First-principles data

At the DFT-r2SCAN level, KNdW$_2$O$_8$ [C2/m] (for T = 600 K) shows a frequency below which heat is carried (50%) of 49 cm-1 and a frequency below which heat is carried (90%) of 322 cm-1. According to r2SCAN+U, Sr$_3$V(BO$_3$)$_3$ [R-3] (for T = 600 K) has a frequency below which heat is carried (50%) of 61 cm-1 and a frequency below which heat is carried (90%) of 204 cm-1. According to DFT-r2SCAN, Ag2ScInS4 [I-4] (at 300 K) has a frequency below which heat is carried (50%) of 22 cm-1 and a frequency below which heat is carried (90%) of 90 cm-1. At the r2SCAN+U level, Sr$_3$Ni$_2$O$_6$ [R-3c] (for T = 600 K) shows a frequency below which heat is carried (50%) of 62 cm-1 and a frequency below which heat is carried (90%) of 197 cm-1. At the r2SCAN+U level, Fe2BP3O12 [P63/m] (at 600 K) shows a frequency below which heat is carried (50%) of 62 cm-1 and a frequency below which heat is carried (90%) of 190 cm-1. At the DFT-r2SCAN level, GeSi$_2$As$_4$ [I-42m] (for T = 300 K) shows a frequency below which heat is carried (50%) of 57 cm-1 and a frequency below which heat is carried (90%) of 120 cm-1. At the r2SCAN+U level, MnIn$_2$SnO$_6$ [R3] (for T = 300 K) shows a frequency below which heat is carried (50%) of 59 cm-1 and a frequency below which heat is carried (90%) of 145 cm-1. According to r2SCAN+U, NaSmCoWO6 [P21] (at 300 K) has a frequency below which heat is carried (50%) of 50 cm-1 and a frequency below which heat is carried (90%) of 143 cm-1. According to r2SCAN+U, CuCr(PO$_4$)$_2$ [P2$_1$/m] (for T = 600 K) has a frequency below which heat is carried (50%) of 70 cm-1 and a frequency below which heat is carried (90%) of 177 cm-1. At the r2SCAN+U level, BiMnInO6 [P-31c] (at 300 K) shows a frequency below which heat is carried (50%) of 60 cm-1 and a frequency below which heat is carried (90%) of 172 cm-1. At the DFT-r2SCAN level, low-temperature monoclinic BaBiO$_3$ [P2$_1$/c] (for T = 300 K) shows a frequency below which heat is carried (50%) of 90 cm-1 and a frequency below which heat is carried (90%) of 395 cm-1. According to DFT-r2SCAN, AuOCl [R-3] (for T = 300 K) has a frequency below which heat is carried (50%) of 29 cm-1 and a frequency below which heat is carried (90%) of 73 cm-1.